{"formula": "monoclinic HfO2", "sg": "P21/c", "case": "Al on Hf's site next to Nb on Hf's site, charge +1, spin 1/2, about C1 symmetry, nucleus: Al with 6 O at 1.84 to 2.09 Å, part of the defect, 2.07 Å from the atom with the most spin", "xc": "PBEsol on HSE06 geometries", "remark": "a lower, rearranged state exists; the isotropic part lacks core polarization", "isotropic hyperfine parameter a for ²⁷Al [MHz]": -16.5, "²⁷Al dipolar hyperfine coupling b (A∥ = a_iso + 2b) [MHz]": 0.49}
{"formula": "α-cristobalite SiO₂(101) surface with 4.9 OCH₃ groups per nm²", "case": "C atom (in C2H6Al; bonded to 3 H and Al; one of 2 alike) of reacted AlMe3 (split into C2H6Al (on O) and C2H6 (with CH3 from the slab, with no bond to the surface)), coverage 0.61 per nm²", "xc": "PBEsol ΔSCF on r2SCAN+rVV10 geometries", "remark": "its lab check passed, but had no case like this; other products may be lower", "binding energy Eb of the carbon 1s level with respect to the vacuum level of the surface without adsorbates (calibrated to one measured line) [eV]": 287.70}
{"formula": "NH₂- and H-passivated Si(100)-2×1 (one of each per dimer, NH₂ lining one side of the row and H the other)", "case": "Si atom (bonded to 3 Cl and Si) of intact adsorbed Si2Cl6, coverage 0.85 per nm²", "xc": "PBEsol ΔSCF on r2SCAN+rVV10 geometries", "remark": "its lab check passed, but had no case like this", "binding energy Eb of the silicon 2p3/2 level with respect to the vacuum level of the surface without adsorbates (calibrated to one measured line) [eV]": 106.22, "Si 2p3/2 core-level shift with respect to the substrate line [eV]": 2.83}
{"formula": "elementary step Al(C₂H₅)F* → Al(C₂H₅)* + F* on the Ni₂Al₃(101̄1) surface", "xc": "non-spin-polarized r2SCAN+rVV10//rev-vdW-DF2", "remark": "the same calculation in rev-vdW-DF2 missed its lab check; these minima needn't be the lowest", "forward activation energy from the local minimum immediately preceding the transition state [eV]": 0.204, "reverse Ea from the product-side minimum next to the TS [eV]": 0.017}
{"formula": "reaction Ru(CH2CHCH2)2(cod)* → Ru(cyclo[CCH2CH2CHCHCH2CH2CH])(CH2CHCH2)2* + H* on Ru(0001) precovered with 7.5 O per nm²", "case": "1.59 nm² cell, cod: 1,5-cyclooctadiene", "xc": "r2SCAN+rVV10//rev-vdW-DF2", "remark": "the same calculation in rev-vdW-DF2 missed its lab check on clean surfaces' barriers; the barrier may be too high, as the path starts above the reactants' lowest state; any barrier to entering the layer is left out", "apparent activation energy relative to the gas-phase reactant [eV]": -0.44}
{"formula": "β-Si3N4(10-10) with 4.5 NH2 and 4.5 NH per nm²", "case": "band of the symmetric N-H stretch of hydrogen-bonded NH2 bonded to Si (one mode per cell) at the reacting site after the step N-H* + HfCl4 → N-HfCl3* + HCl, 1.3 nm² cell", "xc": "rev-vdW-DF2", "remark": "not checked against measurements; the product may have lower forms", "IIR per cell (E ⊥ surface) [km/mol]": 1.6}